DFT results

tetragonal FeSn<sub>4</sub> in P4/mcc, (001) biaxial strain, ε = +0.5% | HSE06 | density of states within about 0.2 eV of the Fermi level: 0.135 states/eV per atom
tetragonal Fe<sub>2</sub>AlSi in P4/mmm | r2SCAN-L | volume: 10.8 Å³ per atom
monoclinic Ca<sub>2</sub>LaYMg<sub>4</sub>Si<sub>4</sub> in C2/m | HSE06 | calculated band gap: 0.00 eV
trigonal Ba<sub>2</sub>Al<sub>3</sub>FeO<sub>8</sub> in P3 | HISS | largest spin moment on one atom: 3.999 μB
hexagonal Co<sub>4</sub>PdPt<sub>3</sub> in P-6m2, with the lattice vectors of Co<sub>4</sub>Ni<sub>3</sub>Pd | PBEsol | density of states within about 0.2 eV of the Fermi level: 0.860 states/eV per atom | spin polarisation near the Fermi level: -58.69 % | largest spin moment on one atom: 1.735 μB
trigonal Hf<sub>4</sub>Se<sub>7</sub>Te in P3m1, (0001) biaxial strain, ε = -4.5% | vdW-DF-cx | density of states within about 0.4 eV of the Fermi level: 0.203 states/eV per atom
orthorhombic Li<sub>3</sub>ClI<sub>2</sub> in Imm2 | SCAN+rVV10 | hole mass (harmonic mean over directions): 1.113 m_e
cubic AgBC<sub>4</sub>N<sub>4</sub> (silver tetracyanoborate) in P-43m, -1.6% [001] uniaxial strain | HSE06 | density: 1.915 g/cm³ | mean distance to the nearest neighbour: 1.306 Å | shortest distance from C to its first shell of neighbours: 1.151 Å | longest distance from C to its first shell of neighbours: 1.151 Å | mean transverse strain: 0.741 % [experimental value: unstrained AgBC4N4 (cubic, P-43m): density 1.964 g/cm³ (X-ray density)]
triclinic C<sub>17</sub>H<sub>10</sub>FN<sub>3</sub>O<sub>2</sub> in P-1 | evGW0@r2SCAN | calculated smallest direct gap: 4.367 eV
TiCr2AlC2 in P63/mmc | rVV10 | calculated band gap: 0.00 eV
monoclinic Co<sub>3</sub>PdTe<sub>8</sub> in C2/m | r2SCAN | density of states within about 0.4 eV of the Fermi level: 0.441 states/eV per atom
monoclinic SnPtS<sub>4</sub> in P2/m | optB88-vdW | hole mass (harmonic mean over directions): 0.437 m_e
monoclinic Au<sub>2</sub>HgSiS<sub>3</sub>Se in Cm | evGW0@r2SCAN | calculated band gap: 1.09 eV
orthorhombic Al<sub>2</sub>TaN<sub>3</sub>O in Immm | HISS | calculated band gap: 0.00 eV
monoclinic C<sub>10</sub>H<sub>10</sub>O<sub>2</sub>S<sub>2</sub> in C2/c, +1.5% biaxial strain parallel to (010), zero out-of-plane strain | r2SCAN+D3(BJ) | mean electron effective mass: 2.45 electron masses
CsCl3 in R-3m | PBEsol (remark: doubtful) | hole mass (harmonic mean over directions): 2.009 m_e